{"formula": "gaseous SbFBr⁺", "case": "singlet, cation of: bromofluoroantimony", "xc": "ωB97X-D3(BJ)", "antimony–fluorine distance [Å]": 1.856, "antimony–bromine distance [Å]": 2.360, "Br–Sb–F angle [°]": 98}